Within WC, tetragonal CoBa2S2Br2 in I4/mmm, tetragonal (spin-polarized, FM) is found to have an average DOS within approximately ±0.4 eV of the Fermi level of 0.599 states/eV per atom, a DOS spin polarization near EF of -80.92 % and a largest local spin magnetic moment μ_spin of 1.861 μ_B.

Within DFT-LDA, hexagonal NbTaC2 in P-6, hexagonal is found to have an average DOS within approximately ±0.4 eV of the Fermi level of 0.547 states/eV per atom.

trigonal Sn2W2Se3Te5 in P3m1, trigonal was studied in rev-vdW-DF2, where its average DOS within approximately ±0.4 eV of the Fermi level equals 0.398 states/eV per atom.

trigonal NbZr2Sr3O9 in P-3m1, trigonal (uniaxial [11-20] strain of +1.5%) was studied in GGA-PBE (remark: doubtful), where its average DOS within approximately ±0.4 eV of the Fermi level equals 0.200 states/eV per atom.

ScHf3Al12 in P4mm (-1% uniaxial strain along [001]) was studied in GGA-PBEsol, where its average DOS within approximately ±0.4 eV of the Fermi level equals 0.291 states/eV per atom.

Within GFN1-xTB (tight binding), monoclinic Ti3NbO8 in P2/m, monoclinic (-1% biaxial strain parallel to (010)) is found to have an average DOS within approximately ±0.4 eV of the Fermi level of 0.351 states/eV per atom, an E_strain of 1.535 meV atom⁻¹ and a direction-averaged in-plane stress σip (positive for tension) of -2.514 GPa.

Experimentally, Fe0.5Ni0.5 (alloy, Fm-3m) has an ordered moment of 2.6 μB (for Fe, neutron diffraction and magnetometry). NiFe in Fd-3m was studied in RPBE, where its average DOS within approximately ±0.4 eV of the Fermi level equals 0.973 states/eV per atom, its DOS spin polarization near EF equals -57.63 % and its largest local spin magnetic moment μ_spin equals 2.605 μ_B.

orthorhombic W2Ta2GeSi7 in Imm2, orthorhombic was studied in GGA-PBE, where its average DOS within approximately ±0.4 eV of the Fermi level equals 0.263 states/eV per atom.

orthorhombic Si7C4Ge3 in Imm2, orthorhombic (-3.6% biaxial strain parallel to (001)) was studied in LAK, where its average DOS within approximately ±0.4 eV of the Fermi level equals 0.157 states/eV per atom.

monoclinic Ti5ZrN6 in C2/m, monoclinic was studied in GGA-PBE, where its average DOS within approximately ±0.4 eV of the Fermi level equals 0.432 states/eV per atom.

Within GGA-PBEsol, Cu2ZnPbS4 in Pmn21 is found to have an average DOS within approximately ±0.4 eV of the Fermi level of 0.416 states/eV per atom.

Within GGA-PBEsol, monoclinic Al8C3Ge3 in C2/m, monoclinic is found to have an average DOS within approximately ±0.4 eV of the Fermi level of 0.223 states/eV per atom.

tetragonal ZrW3GeSi7 in I4mm, tetragonal (same cell size and shape as W3MoGeSi7) was studied in GGA-PBE, where its average DOS within approximately ±0.4 eV of the Fermi level equals 0.257 states/eV per atom.

Within GGA-PBE, orthorhombic Ni7PtCo2Fe2 in Pmm2, orthorhombic (+3% biaxial strain parallel to (001)) is found to have an average DOS within approximately ±0.4 eV of the Fermi level of 1.065 states/eV per atom, a DOS spin polarization near EF of -58.43 %, a largest local spin magnetic moment μ_spin of 2.837 μ_B, an E_strain of 12.35 meV atom⁻¹ and a direction-averaged in-plane stress σip (positive for tension) of 5.424 GPa.

rhombohedral thallium(I) metavanadate (TlVO3) in R3m, rhombohedral (same cell size and shape as TlNiO3) was studied in GGA-PBE, where its average DOS within approximately ±0.4 eV of the Fermi level equals 0.386 states/eV per atom.

Within GGA-PBE, beta-cupric selenide (uniaxial [001] strain of +2.25%) is found to have an average DOS within approximately ±0.4 eV of the Fermi level of 0.370 states/eV per atom, an E_strain of 2.885 meV atom⁻¹ and a σ (uniaxial, tension positive) of 2.086 GPa.

TaMnFe4 in P-6m2 (on the lattice of VMnFe4) was studied in GGA-PBE, where its average DOS within approximately ±0.4 eV of the Fermi level equals 1.248 states/eV per atom, its DOS spin polarization near EF equals 1.93 % and its largest local spin magnetic moment μ_spin equals 2.910 μ_B.

monoclinic Sc8P3I3 in C2/m, monoclinic was studied in GGA-PBE, where its average DOS within approximately ±0.4 eV of the Fermi level equals 0.818 states/eV per atom, its Hill-averaged shear modulus GH equals 24.22 GPa and its aggregate Young's modulus Y (VRH) equals 62.20 GPa.

Within GGA-PBE, orthorhombic Ni5Pt3CoFe3 in Pmmm, orthorhombic (shear strain of +0.75% between the [001] and [100] directions) is found to have an average DOS within approximately ±0.4 eV of the Fermi level of 0.827 states/eV per atom, a DOS spin polarization near EF of -52.10 % and a largest local spin magnetic moment μ_spin of 3.051 μ_B.

Within GGA-PBE, rhombohedral NiCoSi4 in R-3m, rhombohedral (uniaxial [0001] strain of -1.6%) is found to have an average DOS within approximately ±0.4 eV of the Fermi level of 0.216 states/eV per atom, an E_strain of 2.933 meV atom⁻¹ and a σ (uniaxial, tension positive) of -4.457 GPa.

Mo4AlS8 in F-43m (+0.75% biaxial strain in the (001) plane) was studied in GGA-PBEsol (remark: doubtful: the average over energy may be far from the value at the Fermi level itself, and can even change the other way), where its average DOS within approximately ±0.4 eV of the Fermi level equals 0.368 states/eV per atom and its DOS spin polarization near EF equals -12.72 %.

monoclinic Cu6SeTe5 in Cm, monoclinic was studied in GGA-PBEsol, where its average DOS within approximately ±0.4 eV of the Fermi level equals 0.384 states/eV per atom.

CaPtGa in Pnma (-1% uniaxial strain along [100]) was studied in GGA-PBEsol, where its average DOS within approximately ±0.4 eV of the Fermi level equals 0.522 states/eV per atom, its E_strain equals 0.469 meV atom⁻¹ and its σ (uniaxial, tension positive) equals -0.849 GPa.

Within GGA-PBEsol, trigonal W2Nb2Se5Te3 in P3m1, trigonal is found to have an average DOS within approximately ±0.4 eV of the Fermi level of 0.420 states/eV per atom.

orthorhombic MoWV2S8 in Pmm2, orthorhombic was studied in optB88-vdW (remark: doubtful), where its average DOS within approximately ±0.4 eV of the Fermi level equals 0.466 states/eV per atom.

Within r²SCAN, In3NAsSb in P3m1 (+1.6% biaxial strain in the (0001) plane, other dimensions held) is found to have an average DOS within approximately ±0.4 eV of the Fermi level of 0.126 states/eV per atom, an E_strain of 4.970 meV atom⁻¹ and a direction-averaged in-plane stress σip (positive for tension) of 1.870 GPa.

trigonal Mo3Nb2HfN6 in P3m1, trigonal (under uniaxial strain of +3% in the [1-100] direction, other dimensions fixed) was studied in GGA-PBEsol, where its average DOS within approximately ±0.4 eV of the Fermi level equals 0.397 states/eV per atom, its E_strain equals 14.24 meV atom⁻¹ and its σ (uniaxial, tension positive) equals 14.68 GPa.

orthorhombic InB7P8 in Pmm2, orthorhombic (P = 6 GPa) was studied in GFN1-xTB (tight binding) (remark: doubtful: it relaxed to a cell whose proportions differ from the given one's by over 8%), where its average DOS within approximately ±0.4 eV of the Fermi level equals 0.121 states/eV per atom.

trigonal Hf4S5SeTe2 in P3m1, trigonal (P = 2 GPa) was studied in rev-vdW-DF2, where its average DOS within approximately ±0.4 eV of the Fermi level equals 0.415 states/eV per atom.

Within LAK, ZrFe4Al8 in I4/mmm (spins alternating (101) planes) is found to have an average DOS within approximately ±0.4 eV of the Fermi level of 0.598 states/eV per atom and a largest local spin magnetic moment μ_spin of 1.924 μ_B.

monoclinic Ni4CoSi10 in C2/m, monoclinic (uniaxial [010] strain of -1.5%) was studied in GGA-PBE, where its average DOS within approximately ±0.4 eV of the Fermi level equals 0.239 states/eV per atom, its E_strain equals 1.765 meV atom⁻¹ and its σ (uniaxial, tension positive) equals -2.704 GPa.

hexagonal Al6Ni4HfBa in P6/mmm, hexagonal (+1.2% biaxial strain parallel to (0001)) was studied in GGA-PBE, where its average DOS within approximately ±0.4 eV of the Fermi level equals 0.614 states/eV per atom.